Computed values

Calculations on BMe3 adsorbed on Si(100)-(2×1), with one OH and one H on each dimer, and every OH on the same side of the row (non-dissociative adsorption, θ = 0.85 nm⁻²) with r2SCAN+rVV10 (remark: not checked against measurements) yield an adsorption energy (negative if bound) of -0.51 eV.

Calculations on an N atom in an interstitial site at the Σ9 (221) symmetric tilt grain boundary with tilt axis [1-10] in CsCl-type RuAl (one impurity atom per 0.80 nm²) with GGA-PBEsol (remark: not checked against measurements) yield a Rice-Wang change in the work of separation per solute atom (negative if embrittling) (solute at its most stable site on either fracture surface) of -1.16 eV.

Calculations on the gas-phase dissociative electron attachment e⁻ + Se(OH)(OiPr) → Se(OiPr)⁻ + OH with ωB97M-V//ωB97X-D3(BJ) (remark: not checked against measurements) yield a thermochemical threshold energy at 0 K of 1.02 eV.

Calculations on gaseous ZnH(iPr) with PBE0-D3(BJ) yield a Zn-H distance (centre to ligand) of 1.531 Å, a Zn-C distance (centre to ligand) of 1.952 Å, an intrinsic atomic orbital charge on the central Zn of 1.07 e and a Bader charge on the central Zn of 0.76 e.

Calculations on the reaction Si-Si + NH3 → Si-NH2 + H-Si of one molecule with one Si-Si bond in a-SiC:H with 42 at.% H (modeled as Si40C44H60) (one typical scissile bond of 2.33 Å, first coordination shell of the attacked Si: 1 H, 1 C, 2 Si, of the leaving Si: 3 C, 1 Si at 99°, 103° and 114° from the bond) with r2SCAN on r2SCAN+rVV10 geometries (remark: not checked against measurements; the glass is a bond-switching model; other bonds change too) yield an energy of the molecule beside the bond before it reacts (relative to the free gas and the empty glass) of 1.36 eV.

Calculations on bulk InP (F-43m) in which 3.12% of the indium sites are occupied by germanium (impurity density 6.1×10²⁰ cm⁻³) (ordered neutral dopants, r2SCAN+rVV10 lattice parameters of the pristine host, spin-orbit coupling neglected) with r²SCAN (remark: not checked against measurements; its carriers are neither clearly free nor bound) yield a shift of the valence band edge on doping (aligned at the host's cores) of -0.034 eV, a spectral weight kept by the valence band edge of 99 % and a share of the valence band edge on Ge of 0.3 %.

With PBE0-D3(BJ)//ωB97X-D3(BJ), we obtain for the gas-phase dissociative ionization e⁻ + Ge(OH)(dmamp) → Ge(OH) + dmamp⁺ (rearranged) + 2 e⁻ (dmamp: 1-dimethylamino-2-methyl-2-propoxo) (remark: not checked against measurements) a thermochemical threshold energy at 0 K of 9.12 eV.

Calculations on the gas-phase ligand exchange Ir(MeCp)(chd) + Al(CH3)3 → Ir(CH3)(chd) + Al(MeCp)(CH3)2 (chd: 1,3-cyclohexadiene) with ωB97X-D3(BJ) yield a reaction entropy at 298 K and 1 bar of 17.5 J/(mol K) and a zero-point contribution to the reaction enthalpy of -1.4 kJ/mol.

With HSE, we obtain for a substitutional oxygen impurity at the carbon site (OC) in 4H-carborundum (P63mc) (Wyckoff 2b site, 4-fold coordinated by Si, mean neighbour distance 1.88 Å) a zero phonon line (hole capture at charge +1) of 2.13 eV, a relaxation energy (hole capture at charge +1) of 0.53 eV, a mean phonon energy (hole capture at charge +1) of 69 meV, a lower bound on the Huang Rhys factor (hole capture at charge +1) of 7.6, a classical barrier to nonradiative capture (hole capture at charge +1) of 1.20 eV and an emission peak if radiative (hole capture at charge +1) of 1.60 eV.

With scalar-relativistic ωB97M-V, we obtain for an isolated neutral Li–Pd atom pair (lowest state found, E(AB) − E(A) − E(B)) (remark: not checked against measurements) an interaction energy (0.35 Å apart) of 818.9 eV, an interaction energy (0.4 Å apart) of 573.3 eV, an interaction energy (0.45 Å apart) of 410.4 eV, an interaction energy (0.5 Å apart) of 300.6 eV, an interaction energy (0.6 Å apart) of 171.1 eV and an interaction energy (0.7 Å apart) of 102.6 eV.

With rev-vdW-DF2 on r2SCAN+rVV10 geometries, we obtain for one HF molecule in amorphous carbon-doped silicon oxide (SiCOH) with a methyl/Si molar ratio of unity (represented by Si22C22O33H66) (bottleneck geometry for a single cell: centre to nearest atom of the empty glass 0.51 Å, shortest guest–glass separation H···O 1.57 Å) (remark: not checked against measurements; the glass is a bond-switching model; a lower path may be missing) a barrier to permeation (highest point of the easiest path through the glass, relative to the free gas) of -0.06 eV and a barrier to diffusion (highest point of the easiest path through the glass, relative to the lowest site) of 0.49 eV.

Calculations on one H2O molecule in organosilicate glass (SiCOH) with 25% of the bridging O atoms replaced by CH2 (Si32C16O48H32 supercell) (most stable site in a single supercell, center 2.52 Å from the nearest unperturbed host atom, shortest guest–host distance d(H–O) = 2.09 Å, static) with r2SCAN+rVV10 (remark: the glass is a bond-switching model) yield a Bader charge of the molecule of -0.01 e, a longest bond length in the molecule of 0.970 Å, a largest displacement of an atom of the glass of 0.08 Å and a strain energy of the glass of 0.03 eV.

Calculations on Mo(CO)6 adsorbed on Si0.5Ge0.5(100)-(2×1), with one H on each dimer atom (1.22 nm² cell) with ωB97M-V//r2SCAN+rVV10 (remark: not checked against measurements; one random arrangement of the alloy) yield a molecular adsorption energy (negative if bound) of -0.52 eV.

With rev-vdW-DF2, we obtain for MoF3_ads → MoF2_ads + F_ads on silicon-terminated Mo5Si3(110) a Mo-F distance in the transition state (breaking bond) of 2.38 Å, a magnitude of the transition state's imaginary frequency (rigid slab) of 161 cm-1, a net Bader charge on the adsorbate in the transition state of -0.82 e and a zero-point correction to the forward barrier of -0.02 eV.

Calculations on the midpoint of the slip by 1/6[11-2] on (111) in a random fcc Al0.833Zn0.167 alloy (without segregation) with r²SCAN (remark: rough) yield an expansion normal to the fault of 0.08 Å.

With transition-state theory on rev-vdW-DF2//r2SCAN+rVV10, we obtain for tetrakis(tert-butoxo)hafnium adsorbed on a full inhibitor layer of (dimethylamino)trimethylsilane (bound by SiMe3(NMe2) + H* → SiC3H9* + C2H7N; 2.8 per nm²), less one molecule per cell, on amorphous SiO2 with 4.1 OH/nm² (1.45 nm² supercell, gas pressure 10 Pa) (remark: not checked against measurements; one patch of a glass that a learned potential made; the slab has a lower form; with estimated vibrations) a log10 of the equilibrium fractional coverage by the intact molecule, ignoring reactions (250 °C) of -10.0.

With optB88-vdW//r2SCAN+rVV10, we obtain for tetrakis(tert-butoxo)hafnium adsorbed on a full inhibitor layer of acetylacetone (enol) (bound by Hacac → C5H7O2* + ½ H2; 2.5 per nm²) on pristine Ru(0001) (supercell area of 1.57 nm²) (remark: not checked against measurements) a molecular adsorption energy (negative if bound) of -1.49 eV.

With transition-state theory on RPBE//r2SCAN+rVV10, we obtain for the reaction N-H* + HfCl4 → N-HfCl3* + HCl (first ligand exchange) on β-phase Si3N4(10-10) with surface group densities of 4.5 nm⁻² (NH2) and 4.5 nm⁻² (NH) (surface supercell of 1.32 nm²) (remark: r2SCAN+rVV10 missed its lab check on barriers; the products lie above the transition state) a log10 of the rate constant of crossing the barrier in s⁻¹ (from the adsorbed state, 100 °C) of 5.7, a log10 of the rate constant of crossing the barrier in s⁻¹ (from the adsorbed state, 200 °C) of 7.2, a log10 of the rate constant of crossing the barrier in s⁻¹ (from the adsorbed state, 300 °C) of 8.1 and a log10 of the rate constant of crossing the barrier in s⁻¹ (from the adsorbed state, 400 °C) of 8.7.

With ωB97M-V/SMD//B3LYP-D4, we obtain for aqueous Ge-H bond breaking on germanium (GeH(GeH3)2-H cluster) with HF as the etching species (3 extra explicit H2O, [etchant] = 1 M, direct route, no adduct) (remark: this method missed its lab check) a Gibbs energy of the reactant complex relative to the separated reactants (25 °C) of 28.4 kJ/mol, a Gibbs energy of the transition state relative to the separated reactants (Ge-F forms, Ge-H breaks and 4 H transfers, 25 °C) of 145.4 kJ/mol and a Gibbs energy of the product complex relative to the separated reactants (25 °C) of 16.3 kJ/mol.

With GGA-PBEsol, we obtain for substitutional copper (CuCo) in face-centered cubic cobalt metal (remark: the same calculation in RPBE missed its lab check) a relaxation volume of 0.7 Å³, a slope of the formation energy with tensile biaxial strain in the (111) plane of -16 meV/% and a slope of the formation energy with tensile strain under uniaxial stress along [100] of -3 meV/%.

With a collision-limit estimate on r2SCAN-D4//PBE0-D3(BJ), we obtain for the gas-phase reaction MgCp(CF3) → MgCp + CF3 (remark: not checked against measurements) a log10 of an upper bound on the high-pressure rate constant in s⁻¹ (200 °C) of -11.3, a log10 of an upper bound on the high-pressure rate constant in s⁻¹ (300 °C) of -6.2 and a log10 of an upper bound on the high-pressure rate constant in s⁻¹ (400 °C) of -2.7.

Calculations on AlH(N(CH3)3) adsorbed at the Al/Rh-terminated (110) face of RhAl with rev-vdW-DF2 (remark: this method missed its lab check) yield a formation energy (against Al(s), CH4(g), NH3(g) and H2(g)) of 0.28 eV.

With HSE06 ΔSCF on r2SCAN geometries, we obtain for Si on Ga's site next to Si on Ga's site in InGaZnO4 (P2/m) (Ga and Zn ordered in rows, charge +2, atom: O with 1 Si at 1.63 Å and 2 Zn at 2.00 Å, 1.6 Å from the defect) (remark: such values missed their lab check) a core-level O 1s binding-energy shift (relative to the same site in the perfect crystal) of 1.20 eV and a core-level O 1s binding-energy shift (relative to the mean over O's sites in the perfect crystal) of 1.27 eV.

Calculations on the reaction Ir(EtCp)(cod)* → Ir(EtCp)* + cod* on Ir(111) precovered with 5.0 O per nm² (1.61 nm² cell, cod: 1,5-cyclooctadiene) with harmonic transition-state theory on optB88-vdW//rev-vdW-DF2 (remark: the same calculation in rev-vdW-DF2 missed its lab check on clean surfaces' barriers; the barrier may be too high, as the path starts above the reactants' lowest state; DFT didn't follow the whole path; may be too fast, as any rise to the separated fragments isn't counted) yield a log10 of the forward rate constant in s⁻¹ (200 °C) of -4.0, a log10 of the forward rate constant in s⁻¹ (300 °C) of -1.0 and a log10 of the forward rate constant in s⁻¹ (400 °C) of 1.1.

Calculations on the reaction Sc(MeCp)3* → Sc(cyclo[C(CH2)CHCHCHCH])(MeCp)2* + H* on Al/Sc-terminated Al3Sc(111) with harmonic transition-state theory on optB88-vdW//rev-vdW-DF2 (remark: the same calculation in rev-vdW-DF2 missed its lab check on barriers) yield a log10 of the forward rate constant in s⁻¹ (200 °C) of 1.9, a log10 of the forward rate constant in s⁻¹ (300 °C) of 3.9, a log10 of the forward rate constant in s⁻¹ (400 °C) of 5.3 and a log10 of the reaction probability per collision from the gas (300 °C) of -0.8.

Calculations on pseudomorphic W/Os(0001) with rev-vdW-DF2 (remark: the same calculation in r2SCAN+rVV10 missed its lab check on wetting) yield an energy per atom to add monolayer 1 from the unstrained bulk metal (negative if it wets) of 0.19 eV, an energy per atom to add monolayer 2 from the unstrained bulk metal of 0.34 eV, an energy per atom to add monolayer 3 from the unstrained bulk metal of 0.44 eV, a change in surface energy from the first monolayer, against the bulk metal of 0.46 J/m², a binding energy per atom of the first monolayer against free atoms (positive if bound) of 8.54 eV and an energy per atom to bury the first monolayer under the substrate's top layer of -0.23 eV.

With rev-vdW-DF2, we obtain for C in place of one Cu atom 1.0 Å below the Al-terminated θ-CuAl2(001) surface (C relaxes off the site) (remark: this method missed its lab check on pure metals) a substitution energy (C taken from gaseous CH4 minus 2 H2, Cu returned to solid Cu) of 2.48 eV and a segregation energy (from the like site 3.5 Å deep, negative if this site is favored) of -0.94 eV.

With optB88-vdW//rev-vdW-DF2, we obtain for the reaction Al(CH3)2Cl* + TiF4* → Al(CH3)2ClF* + TiF3* on Al-terminated Al3Ti(110) (remark: this method puts whole depositions too far uphill; an adsorbate has partly split) a reaction energy (each species adsorbed separately) of 0.14 eV.

With scalar-relativistic ωB97M-V, we obtain for an isolated neutral As–In atom pair (lowest electronic state found, head-on collision, vs. center-of-mass energy) (remark: not checked against measurements) a distance of closest approach (at 1 eV) of 1.982 Å, a distance of closest approach (at 3 eV) of 1.849 Å, a distance of closest approach (at 10 eV) of 1.632 Å, a distance of closest approach (at 30 eV) of 1.393 Å, a distance of closest approach (at 100 eV) of 1.124 Å and a distance of closest approach (at 300 eV) of 0.895 Å.

Calculations on an extra Mo atom in amorphous GeO2 (charge +3, Fermi level at mid-gap, mean over cells' lowest sites) with HSE06 on r2SCAN geometries (remark: not checked against measurements; a learned potential made the glass) yield a solution energy (against a free Mo atom) of -5.36 eV.

With r2SCAN+rVV10//rev-vdW-DF2, we obtain for the reaction TiBr4(g) + 4 SiH2Cl2(g) → TiSi2(s) + 2 SiBr2(g) + 8 HCl(g), per TiBr4 consumed (remark: this method missed its lab check, putting depositions too far uphill) an electronic reaction energy of 9.90 eV, a reaction free energy with each gas at 1 bar (200 °C) of 6.57 eV, a reaction free energy with each gas at 1 bar (300 °C) of 5.92 eV and a reaction free energy with each gas at 1 bar (400 °C) of 5.27 eV.

With PBE0-D3(BJ)//ωB97X-D3(BJ), we obtain for the gas-phase dissociative electron attachment e⁻ + CF2=CFCH=CH2 → CF2CFCHCH + H⁻ (parent molecule: 1,1,2-trifluoro-1,3-butadiene) (remark: not checked against measurements) a thermochemical threshold energy at 0 K of 4.10 eV.